r2SCAN predicts that CoGe2Pr [No. 63] (remark: 4f moments left out) has a logarithmic volume derivative of the magnetic moment of 11.1 and a bulk modulus B of 92.0 GPa. HSE06 predicts that AsRbSe2 [No. 15] has a calculated E_g of 2.40 eV. r2SCAN predicts that Ga5Rh4Ru [No. 123] (remark: metallic, and in good metals electrons carry most of the heat) has a ratio of bulk to shear moduli (K/G) of 2.37, a v_l of 5.61 km s⁻¹, a shear wave velocity of 2.92 km s⁻¹, an average elastic wave velocity v_m of 3.26 km s⁻¹, a θ_D of 408 K and a minimum lattice thermal conductivity of 1.1 W/m-K. HSE06 gives Br8Ca2CdSn [No. 10] a calculated direct band gap of 3.93 eV, a calculated band gap with SOC of 3.47 eV and a calculated lowest direct bandgap including spin-orbit interaction of 3.88 eV. r²SCAN+rVV10 predicts that K3TlPo2 [Ibam] has a V/N of 41.4 A^3/atom. r2SCAN predicts that Au4Nb5Si4 [No. 87] has a DOS at the Fermi level (SOC included) of 0.41 per eV per atom. r2SCAN gives AuIrLa2Mg4 [No. 38] a per-atom electron population of the occupied La(5d) states of 2.7, a normalized first moment of the occupied La 5d projected density of states about E_F of -1.92 eV, a per-atom electron population of the occupied La(4f) states of 0.2, a normalized first moment of the occupied La 4f projected density of states about E_F of -1.43 eV, a per-atom electron population of the occupied Ir(5d) states of 8.5 and a normalized first moment of the occupied Ir 5d projected density of states about E_F of -2.29 eV. r²SCAN with spin–orbit coupling gives YWN3 [C2/m] a VB spin splitting of 0.00 meV, a k-linear spin-splitting coefficient of the valence band of 0.00 eV Å, a conduction-band spin splitting of 0.00 meV and a conduction-band spin-splitting coefficient α of 0.00 eV Å. r²SCAN+rVV10 predicts that FRhSe [No. 12] has an energy above the convex hull of 27 meV/atom, a cohesive energy (E_coh) of 4.25 eV atom⁻¹ and a mass density of 6.66 g/cm3. r2SCAN predicts that GdO2SSm [No. 156] has a m_e* in the ab plane of 0.78 m_e and an electron effective mass m_e* along the c direction of 1.0 m_e. r2SCAN gives AgMg5Se6 [No. 12] a ρ × λ (worst axis) of 70.6 ×10⁻¹⁶ Ω m². r2SCAN gives Co3NiSc2 [No. 166] a shortest Co–Co distance of 2.39 angstrom, a Co–Ni nearest-neighbor distance of 2.49 angstrom and a Sc–Ni nearest-neighbor distance of 2.82 angstrom. r²SCAN+rVV10 gives O8OsTc2 [No. 164] a zz component of the Tc electric-field-gradient tensor in its principal axis system of 3.61 ×10²¹ V/m², an EFG asymmetry parameter η at the Tc site of 0.00, a Tc quadrupolar coupling constant C_Q (absolute value) of 11.3 MHz and a position of the highest-frequency peak in the technetium NQR spectrum of 1.88 MHz. r²SCAN+rVV10 gives C16H14O2S [No. 2] a per-atom electron population of the occupied S(3p) states of 3.8 and a band center ε_3p − E_VBM of occupied S states of -3.10 eV. r2SCAN predicts that Ca2InPt [No. 123] has a reflectance trough wavelength of 390 nm and a R at the reflectance dip of 31 %. r2SCAN predicts that PtAg6 [R-3m] has a Drude plasma frequency of 6.67 eV, a Fermi-surface rms average of v_F of 11.0 ×10⁵ m/s, a ρ_0 × λ of 12.7 ×10⁻¹⁶ Ω m², a plasma frequency along the direction where it is lowest of 6.45 eV, a largest principal plasma frequency of 6.78 eV and a ρλ along the most favorable axis of 12.3 ×10⁻¹⁶ Ω m². r2SCAN predicts that Ga12Mg3Sn [No. 123] has a shortest Ga–Ga distance of 2.89 angstrom, a Ga–Sn nearest-neighbor distance of 2.89 angstrom and a Mg–Ga nearest-neighbor distance of 2.89 angstrom. r²SCAN+rVV10 predicts that H2I2Sn [No. 12] has a V/N of 32.1 A^3/atom. HSE06 predicts that orthorhombic O4Pr2SiTe (remark: 4f levels left out) has a calculated E_g of 2.88 eV. r2SCAN gives Ag2GaS4Sc [No. 82] a ratio of bulk to shear moduli (K/G) of 4.64, a v_l of 4.44 km s⁻¹, a shear wave velocity of 1.82 km s⁻¹, an average elastic wave velocity v_m of 2.05 km s⁻¹, a θ_D of 216 K and a minimum lattice thermal conductivity of 0.56 W/m-K. r²SCAN+rVV10 gives C20H20CuN10O8 [No. 2] a shortest C–C distance of 1.36 angstrom and a Cu–N nearest-neighbor distance of 1.94 angstrom. r²SCAN+U predicts that HTT La2NiO4 has a per-atom electron population of the occupied La(5d) states of 1.2, a band center ε_5d − E_VBM of occupied La states of -3.41 eV, a per-atom electron population of the occupied La(4f) states of 0.2, a band center ε_4f − E_VBM of occupied La states of -2.53 eV, a per-atom electron population of the occupied Ni(3d) states of 8.2 and a band center ε_3d − E_VBM of occupied Ni states of -2.86 eV. r2SCAN predicts that CdCu2GeSe4 [No. 7] has an average QTAIM charge of Cu of 0.43 e, an average QTAIM charge of Cd of 0.80 e, an average QTAIM charge of Ge of 0.97 e and an average QTAIM charge of Se of -0.66 e. r2SCAN predicts that Na2O7Pa2Rb [No. 139] has a formation energy of -2.91 eV atom⁻¹.